Computed values

- TiCo2Al (space group Fm-3m), at the lattice parameters of TiAg2Al: DFT (PBEsol) lowest zone-center optical phonon frequency (negative if imaginary) 107.0 cm⁻¹
- Be2Zn3Se4Te (space group R3m), -3% biaxial strain in the (11-20) plane: DFT (PBEsol) lowest zone-center optical phonon frequency (negative if imaginary) 37.65 cm⁻¹
- Cs3K2AgSb2 (space group R-3m): r2SCAN+D4 lowest zone-center optical phonon frequency (negative if imaginary) 35.60 cm⁻¹, mean high-frequency relative permittivity 6.115, zero-frequency electronic refractive index (directional average) 2.473
- Be2ZnHgS4 (space group P-42m): DFT (r2SCAN) lowest zone-center optical phonon frequency (negative if imaginary) 67.48 cm⁻¹
- TiNiGe (space group Pnma), +2% uniaxial strain along [010]: vdW-DF2 lowest zone-center optical phonon frequency (negative if imaginary) 80.55 cm⁻¹
- Sc4TiVNi6 (space group C2/m), under 10 GPa pressure: DFT (PBEsol) lowest zone-center optical phonon frequency (negative if imaginary) 37.26 cm⁻¹
- RbAgS (space group P-6m2): MACE-MPA-0 (machine-learned potential) lowest zone-center optical phonon frequency (negative if imaginary) 73.87 cm⁻¹
- zinc telluride (ZnTe) (space group P6422), under biaxial strain of +2.4% in the (11-20) plane: DFT (LDA) lowest zone-center optical phonon frequency (negative if imaginary) 47.35 cm⁻¹
- SrZrO2S (space group P4mm): SevenNet-l3i5 (machine-learned potential) lowest zone-center optical phonon frequency (negative if imaginary) 128.8 cm⁻¹
- ZrSe5 (space group Cmcm): rVV10 (remark: doubtful) lowest zone-center optical phonon frequency (negative if imaginary) 20.84 cm⁻¹
- CuPt-ordered GaAlAs2, under 2 GPa pressure: DFT (r2SCAN) lowest zone-center optical phonon frequency (negative if imaginary) 65.08 cm⁻¹, directionally averaged lattice thermal conductivity κL at 300 K 45.86 W m-1 K-1, κL perpendicular to c at 300 K 47.87 W m-1 K-1, c-axis component of the lattice thermal conductivity tensor at 300 K 41.84 W m-1 K-1, average κL at 300 K (isotopically pure) 46.63 W m-1 K-1; vs lab value: Al0.5Ga0.5As (alloy, F-43m) at ambient pressure: thermal conductivity 11 W/(m K) (alloy)
- La2Fe2Al2C (space group C2/m), under biaxial strain of -0.8% in the (001) plane: DFT (PBEsol) lowest zone-center optical phonon frequency (negative if imaginary) 103.2 cm⁻¹
- Sc2AlN3 (space group Immm): DFT (PBEsol) lowest zone-center optical phonon frequency (negative if imaginary) 125.1 cm⁻¹
- IrAsTe (space group Pmn21), -1% biaxial strain in the (100) plane: DFT (r2SCAN) lowest zone-center optical phonon frequency (negative if imaginary) 100.3 cm⁻¹
- D022 VPt3, +1.5% [110] uniaxial strain: HSEsol lowest zone-center optical phonon frequency (negative if imaginary) 106.3 cm⁻¹
- Ta5Ru (space group Cmmm), +3% [100] uniaxial strain: DFT (r2SCAN) lowest zone-center optical phonon frequency (negative if imaginary) 103.9 cm⁻¹
- Ag3AuSe2 (space group R-3c): DFT (PBEsol) lowest zone-center optical phonon frequency (negative if imaginary) -40.65 cm⁻¹
- ZnBi2F8 (space group C2/m): DFT (PBEsol) lowest zone-center optical phonon frequency (negative if imaginary) 76.48 cm⁻¹
- Nb2AlC (space group R3m): DFT (r2SCAN) lowest zone-center optical phonon frequency (negative if imaginary) 177.8 cm⁻¹
- Cu5In (space group C2/m), +1.5% biaxial strain in the (001) plane: DFT (r2SCAN) lowest zone-center optical phonon frequency (negative if imaginary) 78.55 cm⁻¹
- CaAuInGa (space group C2/m), under 3 GPa pressure: PET-OMat-S (machine-learned potential) lowest zone-center optical phonon frequency (negative if imaginary) 61.21 cm⁻¹
- Ga2TeS (space group P63mc), (0001) in-plane biaxial strain of +2.4%, no out-of-plane cell relaxation: MACE-MPA-0+D3(BJ) (machine-learned potential) lowest zone-center optical phonon frequency (negative if imaginary) 18.46 cm⁻¹
- Pt2MgGa (space group P4/mmm): PET-OMat-S (machine-learned potential) lowest zone-center optical phonon frequency (negative if imaginary) 58.50 cm⁻¹
- LuTi2Ga4 (space group I4/mmm), +3.6% [001] uniaxial strain: PET-OMAD-S (machine-learned potential) lowest zone-center optical phonon frequency (negative if imaginary) 46.77 cm⁻¹